Calculated properties

At the HSE06 on r²SCAN+rVV10 geometries level, a rutile cell of 8 TiO2 formula units in which 2 In and 2 Sb occupy Ti sites (lowest-energy config. found, stress = 0, SG C2/m) (remark: not checked against measurements) shows a computed band gap of 3.47 eV.
At the PBEsol level, B-substituted Al0.67Sc0.33N in the layered hexagonal phase, kept flat, with B at 8.33% cation-site occupancy (on a wurtzite-phase (0001) template at 0% epitaxial strain, single quasirandom Al28Sc16B4N48 supercell) (remark: the same calculation in HSE06 missed its lab check) shows a computed band gap (counting any defect levels) of 1.43 eV.
At the HSE06 on r²SCAN+rVV10 geometries level, rutile-type TiO2 with 2 substitutional Al on the Ti sublattice and 1 vacancy on the O sublattice per 16-formula-unit cell (lowest arrangement found, (001) film at 0% biaxial strain, space group Fmm2) (remark: not checked against measurements) shows a computed band gap of 3.51 eV.
According to HSE06, tetragonal (P42/nmc) HfO2 with Al on 3.12% of the cation sites and Nb on 3.12% of the cation sites (stress-free, one quasi-random Hf30AlNbO64 cell) (remark: not checked against measurements; the tetragonal cell is distorted, and is tetragonal only on average) has a computed band gap (counting any defect levels) of 5.18 eV.
At the HSE06 on r²SCAN+rVV10 geometries level, monoclinic (P21/c) HfO2 with Al on 18.8% of the cation sites and compensating vacancies on 4.69% of the O sites (stress-free, one quasi-random Hf26Al6O61 cell) (remark: not checked against measurements) shows a computed band gap (counting any defect levels) of 5.61 eV.
At the HSE06 on r²SCAN+rVV10 geometries level, Pbca Hf0.5Zr0.5O2 doped with 6.25% Y on the cation sublattice, with 1.56% charge-compensating plus 3.12% uncompensated vacancies on the O sublattice (0 GPa, Hf15Zr15Y2O61 quasirandom supercell, single configuration) (remark: not checked against measurements) shows a computed band gap (counting any defect levels) of 1.31 eV.
At the HSE06 on r²SCAN+rVV10 geometries level, Ca and V co-doped wurtzite AlN (8.33% and 4.17% of cation sites, respectively) (zero stress, single Al42Ca4V2N48 SQS, homogeneous polarization switching via the nonpolar h-BN-like phase) shows a computed band gap (at the transition state) of 1.68 eV.
According to LDA, a rutile cell of 8 TiO2 formula units in which 1 Al and 1 Sb occupy Ti sites (lowest-energy ordering found, stress-free Imm2 structure) (remark: not checked against measurements) has a computed band gap of 1.83 eV.
At the r²SCAN+rVV10 level, Hf0.5Zr0.5O2:Y,Ga (P21/c monoclinic), Y on 6.25% and Ga on 6.25% of cation sites, compensating vacancies on 3.12% of O sites (0 GPa, Hf14Zr14Y2Ga2O62 quasirandom supercell, single configuration) (remark: not checked against measurements) shows a computed band gap (counting any defect levels) of 4.36 eV.
According to r2SCAN, ZrO2:Mn (Pca2₁, 6.25% cation-site substitution, 3.12% of O sites vacant for charge balance) (0 GPa, Zr30Mn2O62 quasirandom supercell, single configuration) (remark: not checked against measurements) has a computed band gap (counting any defect levels) of 2.08 eV.
According to HSE06 on r²SCAN+rVV10 geometries, monoclinic (P21/c) Hf0.5Zr0.5O2 with Ca on 3.12% of the cation sites and compensating vacancies on 1.56% of the O sites (clamped to the polar phase's (001) plane at -3% biaxial strain, in its own lowest orientation, one quasi-random Zr16Hf15CaO63 cell) (remark: not checked against measurements) has a computed band gap (counting any defect levels) of 5.28 eV.
At the r2SCAN level, B and La co-doped wurtzite AlN (4.17% and 4.17% of cation sites, respectively) (0 GPa, Al44B2La2N48 quasirandom supercell, single configuration) (remark: the same calculation in HSE06 missed its lab check) shows a computed band gap (counting any defect levels) of 3.91 eV.
According to DD-PBE0 on r²SCAN+rVV10 geometries, rutile TiO2 with 1 Lu for Ti and 1 F for O in 8 formula units (lowest arrangement found, stress-free, space group Imm2) (remark: not checked against measurements; 4f levels left out) has a computed band gap of 3.49 eV.
According to PBEsol, wurtzite AlN with Lu on 33.3% of the cation sites ((0001) film at -3% biaxial strain, one quasi-random Al32Lu16N48 cell) (remark: the same calculation in HSE06 missed its lab check) has a computed band gap (counting any defect levels) of 3.15 eV.
At the LDA level, aluminum and niobium co-doped HfO2, monoclinic P21/c polymorph, 12.5% and 12.5% of cation sites respectively (0 GPa, Hf24Al4Nb4O64 quasirandom supercell, single configuration) (remark: not checked against measurements) shows a computed band gap (counting any defect levels) of 2.84 eV.
According to DD-PBE0 on r²SCAN+rVV10 geometries, rutile TiO2 ((001) film clamped to the lattice of WO2, space group I-4) (remark: not checked against measurements) has a computed band gap of 3.84 eV.